First-principles data

crystal & space group & theory & direct-transition absorption onset at α = 1 × 10⁴ cm⁻¹ [eV] & calculated absorption edge offset above E_g [eV] & direct-transition absorption onset at α = 10 × 10⁴ cm⁻¹ [eV] & optical absorption coefficient for vertical transitions at a wavelength of 589 nm [per μm] & theoretical maximum power conversion efficiency of a 0.5 μm thick solar cell from direct absorption [%] \\
\hline
F6GaMo & R-3 & r²SCAN+U shifted to the HSE06 gap & 4.76 & 0.42 & 7.94 & 0.00 & 0.0 \\